Simulation summary

crystal	system	method	remark	result
4H-CSi	substitutional Al impurity at the Si site, 4H phase, 1×10²⁰ cm⁻³ defects on Si h sites, charge state -1, without free-carrier scattering	PBEsol (partly with r²SCAN force constants) + T-matrix and Boltzmann transport	the same calculation in r2SCAN missed its lab check on dopants that give free carriers; the defect's scattering is probably a little low	mean phonon-defect scattering rate (2 THz) 0.014 ns⁻¹; mean phonon-defect scattering rate (3 THz) 0.068 ns⁻¹; mean phonon-defect scattering rate (4 THz) 0.23 ns⁻¹; mean phonon-defect scattering rate (6 THz) 2.1 ns⁻¹; mean phonon-defect scattering rate (8 THz) 17 ns⁻¹; mean phonon-defect scattering rate (12 THz) 18 ns⁻¹
GaN (space group P63mc) doped with 2.7×10²¹ cm⁻³ O (6.25% of the N sublattice)	without spin-orbit coupling, periodic arrangement of neutral dopant atoms, undoped bulk r2SCAN cell dimensions	LAK on r²SCAN geometries	the same calculation in HSE06 missed its lab check	rise of the absorption edge (undoped host with as many electrons in rigid bands) 2.174 eV; optical effective mass (undoped host with as many electrons in rigid bands) 0.626 m_e; unscreened plasma energy (undoped host with as many electrons in rigid bands) 2.46 eV
Sb(SiMe3)3 adsorbed on bare Cu(111)	adsorbed as the whole molecule, 0.67 per square nanometre	vdW-DF2	-	shortest bond from adsorbate Sb to surface Cu 2.83 Å
electron-impact dissociative attachment of SnCl3I gas forming SnCl2I and Cl⁻	-	ωB97M-V//ωB97X-D3(BJ)	not checked against measurements	thermochemical threshold energy at 0 K -0.09 eV
SiClN(CH3)2* → N(CH3)2* + SiCl* on Si-terminated PtSi(011) (lattice parameters b < a < c)	-	optB88-vdW//rev-vdW-DF2	not checked against measurements	reaction energy (each species adsorbed separately) -0.03 eV
gaseous GaCpMe2⁻	doublet, rearranged, anion of: (cyclopentadienyl)dimethylgallium	ωB97X-D3(BJ)	-	zero-point energy 4.163 eV
non-crystalline In-Zn oxide of metal composition In:Zn = 1:3	O atom (bonded to 2 In and 2 Zn; 2.24 Å from the defect) at an O vacancy (charge +2; the missing O was bonded to 1 In and 4 Zn; nearest metals Zn at 2.0 Å, Zn at 2.0 Å, In at 2.3 Å, Zn at 2.8 Å and Zn at 2.9 Å)	LAK on r²SCAN geometries	such values missed their lab check; a learned potential made the glass	quadrupole coupling C_Q of ¹⁷O 1.37 MHz
amorphous InGaZnO4 of low density (5.53 g/cm³)	Zn atom (neighbours O at 1.90 and 1.96 Å; H at 1.55 Å; nearest metal Zn at 2.98 Å; 1.55 Å from the defect) at an O vacancy holding two H (charge 0; as two H on metals; the missing O was bonded to 3 In and 1 Ga; nearest metals Ga at 1.9 Å, In at 2.3 Å, In at 2.4 Å, In at 2.8 Å and In at 3.6 Å)	LAK ΔSCF on r²SCAN geometries	not checked against measurements; a learned potential made the glass; includes a lasting rearrangement of the glass	core-level Zn 2p binding-energy shift (relative to its element's mean in the defect-free film) 0.48 eV
H interstitial in amorphous Ga-Zn-O (Ga:Zn = 2:1)	charge state -1, H forms a hydroxyl on an O with two Ga neighbours (1.88, 1.91 Å), nearest other O 1.57 Å from H	DFT-r2SCAN	a learned potential made the glass; this method's wavenumbers just missed their lab check	harmonic O-H stretch wavenumber 3152 cm-1; O-H bond length 0.988 Å; Bader charge of H 0.64 e
unpassivated a-Al2O3 slab without adsorbates	reaction HfCl4 → HfCl3* + Cl* at a full inhibitor layer of (dimethylamino)trimethylsilane (bound by SiMe3(NMe2) → SiC4H12N* + CH3*; 0.9 per nm²), in-plane cell area 1.11 nm²	r²SCAN+rVV10	not checked against measurements; in the adsorbed product the ligand only bridges to the surface; one patch of a glass that a learned potential made	reaction energy (from the separated reactants to the adsorbed products) -1.71 eV
clean Ru(0001)	O atom (bonded to Ru) of intact adsorbed RuO4, areal coverage of 0.99 per square nanometer	PBEsol ΔSCF on r²SCAN+rVV10 geometries	its lab check passed, but had no case like this; partly dissociated, with a bond stretched by over 18%; at best metastable, as a reacted form is lower	core-level O 1s binding energy (from the Fermi level, calibrated to one measured line) 529.47 eV
interstitial C inside the layer of free-standing monolayer InSe	-	DFT-HSE06	the defect holds the carrier little better than the perfect sheet does; such values missed their lab check	transition level above valence band (+2/+1) -0.49 eV; transition level below conduction band (+2/+1) 2.76 eV; transition level relative to the vacuum level (+2/+1) -6.93 eV